{"formula": "rhombohedral SrFeBi₂O₆", "sg": "R3, No. 146", "case": "120° spin spiral", "xc": "hybrid DFT (HSE06)", "remark": "doubtful: the k-mesh, or the interpolation on it, may be too coarse", "energy relative to the parallel start [meV per Fe atom]": 0.516}
{"formula": "SrMoFeP2", "sg": "I-4m2", "case": "spins up-up-down", "xc": "DFT (LDA)", "remark": "doubtful", "energy relative to the parallel start [meV per Fe atom]": -1.710}